First-principles data

r2SCAN molecular dynamics run on rearranged form of amorphous HfO2 with F, then modified (added HF: 6.7 per nm²), recoil ejection of HfF5 from the surface, HfF5 incl. shared ligands, outward surface-normal recoil of 12.83 eV (one trajectory), 2 Hf-F, 3 F-Hf surface bonds, Hf 1.62 Å below the top atom, 1.19 nm² cell, 0 K (remark: may be off, as the trajectory didn't conserve energy well; a learned potential made the glass) finished: rise of the HfF5 (at 148.3 fs) = 3.51 Å, rise of the HfF5 (at 172.3 fs) = 4.00 Å, rise of the HfF5 (at 197.8 fs) = 4.52 Å, rise of the HfF5 (at 223.3 fs) = 5.03 Å, rise of the HfF5 (at 248.8 fs) = 5.53 Å, rise of the HfF5 (at 274.3 fs) = 6.02 Å